r²SCAN on HSE06 geometries predicts that interstitial Zr in monoclinic ZrO2 (P21/c) (charge +3, spin 1/2, about C1 symmetry, nucleus: Zr with 7 O at 2.01 to 2.36 Å and 1 Zr at 2.57 Å, 2.57 Å from the atom with the most spin) (remark: hardly checked against measurements for such a metal; much of the isotropic part may be the PAW potential's error; the isotropic part is numerically unsure by about 3 MHz; the orbital term is left out, and may be large; the isotropic part lacks core polarization; in a test radical the isotropic part was over 25% off the all-electron value) has an a_iso(⁹¹Zr) of 15.8 MHz.